1. Al2Cr3V [P4mm]: r2SCAN meta-GGA magnetic moment 0.1 μ_B/atom
2. GaMnICl4 [C2/m]: r2SCAN+U+rVV10 magnetic moment 0.0 μ_B/atom